Calculated properties

According to TASK, vacant O site near the boundary between non-crystalline SiO$_2$ and non-crystalline InGaZnO$_4$ (3.3 Å into the amorphous InGaZnO4 from interface 1, at a site bonded to 1 Ga + 1 In + 2 Zn) (remark: one site in one model; the glass itself may hold the carrier; includes a wider rearrangement of the stack; not converged with the cell's size; a lower structure may be missing; the same calculation in HSE06 missed its lab check) has a +2/0 trap level above the valence band edge of amorphous InGaZnO$_4$ of 2.14 eV. According to TASK, V_O–2F complex near the interface of a-Al$_2$O$_3$ on a-InGaZnO$_4$ (0.7 Å into the amorphous InGaZnO4 from interface 2) (remark: one site in one model; the same calculation in HSE06 missed its lab check) has a +2/0 trap level above the valence band edge of amorphous InGaZnO$_4$ of 0.25 eV.